CoCp(CO) adsorbed on Co/Si-terminated CoSi2(110) by rev-vdW-DF2 -> nearest-neighbour Co_ads–Si_surf distance 2.29 Å, shortest adsorbate-surface Co-Co bond length 2.50 Å, nearest-neighbour C_ads–Co_surf distance 1.82 Å, r_max(Co–C), adsorbate-internal bonds 2.10 Å, longest carbon-carbon bond length in the adsorbate 1.44 Å, C–O bond length in the adsorbate 1.18 Å